Calculated properties

When Ti4In [Immm] is calculated with DFT (r2SCAN), the net magnetization is 0.00 μ_B/atom.